First-principles data

| Compound | Space group | System | Method | Remark | Result | expt. |
|---|---|---|---|---|---|---|
| CuHgF5 | C2/m | - | PBEsol | - | net moment 0.15 μB/atom | - |
| Sc6C3N2 | R-3m | - | PBEsol | - | bulk modulus 125 GPa | - |
| Mg2PbZn2Te5 | I-4m2 | - | PBEsol | - | volume 33.3 Å³/atom | - |
| hexagonal Y2O3 | P-3m1 | -3% uniaxial strain along [11-20], other dimensions held | GLLB-SC | - | calculated smallest direct gap 7.912 eV | unstrained Y2O3 (Ia-3): band gap 5.6 eV (approximate) |
| V5MnOs4 | P4/mmm | - | OFR2 | - | density of states within about 0.2 eV of the Fermi level 1.169 states/eV per atom | - |
| B2 RhAl | Pm-3m | +1.5% biaxial strain in the (001) plane | LDA | - | density of states within about 0.2 eV of the Fermi level 0.372 states/eV per atom; mean Fermi velocity 4.716 10⁵ m/s | - |
| Sn9Ge3Si8 | C2 | - | r²SCAN | doubtful: the gap is so narrow that the bands may be crossed or inverted | calculated band gap 0.07 eV | - |
| AgCu2S2O10 | C2/m | at 5 GPa | optB88-vdW | - | calculated band gap 0.00 eV | - |
| Ir2Ni3 | I4/mmm | - | PET-OMat-S (machine-learned potential) | - | bulk modulus 240 GPa | - |
| Tl2NbO3F | I4mm | -0.5% uniaxial strain along [100] | HSE06 | - | calculated band gap 2.90 eV | - |
| C12H14MnN4O14 | P-1 | - | r²SCAN+rVV10 | - | net moment 0.11 μB/atom | - |
| In4Ga2P5As | P3m1 | - | r²SCAN | - | lattice constant a 4.091 Å; lattice constant c 20.14 Å; density 4.714 g/cm³; mean distance to the nearest neighbour 2.476 Å | - |
| Sn3Si3N8 | C2 | - | PBEsol | - | volume 12.1 Å³/atom | - |
| Ta2NbN3 | P-6 | - | LDA | - | density of states within about 0.2 eV of the Fermi level 0.115 states/eV per atom | - |
| Sr3Mg2Ag2Bi4 | P-3m1 | -2.4% biaxial strain in the (0001) plane | r²SCAN | - | strain normal to the (0001) plane 1.637 % | - |
| Mn2IrRu2PtAl2 | P-4m2 | - | LDA | doubtful: it includes the strain energy of another functional's geometry | energy of formation -0.43 eV/atom | - |
| HfGeSi4N8 | Pm | - | MACE-MPA-0 (machine-learned potential) | - | energy of formation -0.96 eV/atom | - |
| Hf4Te3SeH4I4 | R3m | - | rVV10 | - | volume 22.8 Å³/atom | - |
| ZrRh6Al | P4/mmm | - | PBEsol | - | lowest optical phonon at the zone centre (negative if imaginary) 115.2 cm⁻¹ | - |
| BaIrO2 | Cmcm | +1% biaxial strain in the (010) plane | PET-OMAD-S (machine-learned potential) | - | energy relative to the unstrained cell 1.611 meV/atom; mean in-plane stress, positive in tension 1.432 GPa | - |
| Cu2MnSiS3Se | Cm | on the lattice of Cu2CdSiS3Se | PBEsol | - | shear modulus (Hill average) 28.59 GPa; Young's modulus (Hill average) 75.09 GPa; largest spin moment on one atom 4.077 μB; Poisson's ratio (Hill average) 0.313; longitudinal speed of sound in a polycrystal 5.065 km/s; transverse speed of sound in a polycrystal 2.642 km/s | - |
| CaCrO2 | P4/mmm | - | LDA | not the ground state; doubtful | energy of formation -2.65 eV/atom | - |
| Co2PtGeSi2 | P4/mmm | - | MS0 | doubtful: it includes the strain energy of another functional's geometry | energy of formation -0.12 eV/atom | - |
| Sr2CoB2O6 | C2/m | - | r²SCAN | - | largest spin moment on one atom 2.705 μB | - |